## Cu diffusion along the Σ13 (31-40)[0001] symmetric tilt grain boundary in hcp Ru
r2SCAN results
remark: this method missed its lab check
E_segr vs the solute in its ground-state site in bulk Ru (<0 = bound): -0.72 eV